At the r²SCAN level, LaRu₂AlC [Cmcm] shows a La 5d projected DOS at the Fermi level (states/eV per La atom) of 0.61, a La 4f projected DOS at the Fermi level (states/eV per La atom) of 0.085, a Ru 4d projected DOS at the Fermi level (states/eV per Ru atom) of 1.16, an Al 3p projected DOS at the Fermi level (states/eV per Al atom) of 0.40 and a C 2p projected DOS at the Fermi level (states/eV per C atom) of 0.23.